formula, symmetry, case, functional, remark, result
Co at the Σ13 symmetric tilt grain boundary of hcp Ru with boundary plane (31-40) and tilt axis [0001], -, 1 solute atom per 0.83 nm², RPBE, the same calculation in r2SCAN missed its lab check, "minimum segregation energy over all sites, relative to a substitutional site in bulk Ru (negative if bound) -0.45 eV"
ZrB2, P6/mmm, "AlB2-type structure, in shear on (11-22) along [11-2-3], other stresses relaxed", r²SCAN, -, true shear stress at a shear strain of 1.4% 2.62 GPa; true shear stress at a shear strain of 3.5% 6.53 GPa; true shear stress at a shear strain of 7% 12.9 GPa; true shear stress at a shear strain of 10.5% 18.6 GPa; true shear stress at a shear strain of 14% 24.3 GPa; true shear stress at a shear strain of 17.5% 29.8 GPa
"dried amorphous SiO2, with strained, exposed Si and 1.4 free OH per nm²", -, "reaction HfCp(NMe2)3 → Hf(C5H5)(NMe2)2* + NMe2* (opening one of the surface's Si-O bonds; HfCp(NMe2)3 = (cyclopentadienyl)tris(dimethylamido)hafnium), 1.45 nm² cell", rev-vdW-DF2//r2SCAN+rVV10, not checked against measurements; one patch of a glass that a learned potential made; the slab has a lower form, adsorbed-product state energy with respect to the isolated reactants -3.41 eV
Hf0.5Zr0.5O2/SiO2 on a (001)-oriented silicon substrate, -, Hf atom (bonded to 5 O at 1.96 to 2.17 Å; 0.7 Å into the amorphous SiO2 from the SiO2/Hf0.5Zr0.5O2 interface nearest the channel's upper face) in a stack, HSE06 ΔSCF, atoms' shifts narrowly missed their lab check; one small model of the interface; a final state kept from drawing electrons into an empty level; the frozen core made Hf's shifts 21% too large in test molecules; includes this model's interface dipole, EB − ⟨EB⟩ for Hf 4f (average taken inside the amorphous Hf0.5Zr0.5O2) 0.76 eV
amorphous In-Zn oxide (In:Zn = 1:1), -, "In atom (bonded to 5 O and 1 H; to 6 O without the defect; 2.12 Å from the defect) at an O vacancy holding one H (charge +1; as H on metal; the missing O was bonded to 2 In and 1 Zn; nearest metals Zn at 1.9 Å, In at 1.9 Å, In at 2.1 Å, Zn at 3.4 Å and Zn at 3.5 Å)", LAK on r2SCAN geometries, "such values missed their lab check, which had only other elements; a learned potential made the glass", ¹¹⁵In quadrupolar coupling constant C_Q 256 MHz
low-density non-crystalline InGaZnO4 (mass density 4.75 g/cm³), -, "O atom (bonded to 3 Ga at 1.89 to 1.92 Å), pristine structure from quench run 8", HSE06 on r2SCAN geometries, such values missed their lab check; a learned potential made the glass, ¹⁷O quadrupole coupling constant (C_Q) 6.41 MHz
the reaction SiH2N(C(CH3)(NCH3))(CH3)* → SiHN(C(CH3)(NCH3))(CH3)* + H* on Rh(111), -, -, harmonic transition-state theory on RPBE//rev-vdW-DF2, no saddle was found on the path; a reactant or product has no intact minimum, "300 °C reverse rate constant per site at unit coverages, log10(k/s⁻¹) 9.1"
clean Si(001)-2×1 having a lone phosphorus atom in the subsurface position just under the site, -, "reaction SiH3CH3(g) → SiH2CH3* + H* (dissociative adsorption) at the two atoms of one dimer (bare Si and bare Si), 2.36 nm² surface cell", RPBE//r2SCAN+rVV10, not checked against measurements, reactant adsorption energy (negative if bound) 0.03 eV; product energy referenced to the separated reactants -1.68 eV